Within HSE06@PBE, the (110) surface of CaSeO3 (space group Pnma) (5.2 Å film) is found to have an electron affinity of 1.36 eV.

A two-dimensional crystal of Br$_2$I$_2$InLi (space group P2/m) (1 ML) was studied in HSE06@PBE (remark: doubtful: the step to a band edge, which was taken from another method's bands, may not hold here), where its ionization potential equals 7.24 eV.

Within MEAM (force field), FeMn$_3$ (space group Pm$\bar{3}$m) is found to have a volume of 12.3 Å³ per atom.

Within optB88-vdW, BiCa$_6$N$_2$Sb (space group Fm$\bar{3}$m) is found to have an energy of formation of -1.24 eV per atom.

Within DFT-PBE, spinel In$_2$MnO$_4$ (remark: not the ground state; doubtful: so small a gap may close between the k-points) is found to have a calculated band gap of 0.05 eV.

Within MACE-MPA-0 (machine-learned potential), Fe3PtPdNi (space group Amm2) is found to have a lowest optical phonon at the zone centre (negative if imaginary) of 103.7 cm⁻¹.

Within DFT-PBEsol, InGa3N2As2 (space group Pm) is found to have a volume of 17.4 Å³ per atom.

A (111) slab of ordered Mg$_{0.25}$Cd$_{0.75}$ (space group Pm$\bar{3}$m) (7.7 Å thick film) was studied in DFT-PBE, where its density of states within about 0.2 eV of the Fermi level equals 0.530 states/eV per atom.